Calculated properties

Compound  Space group  System  Method  Average volume per atom [Å3/atom]
ordered CdS0.6Se0.4  R3m  +2% isotropic strain within the (0001) plane  PET-OMAD-S+D3(BJ) (machine-learned potential)  25.8
CsTlTiF6  P3m1  -2% strain applied along the [11-20] axis  DFT-PBEsol  17.8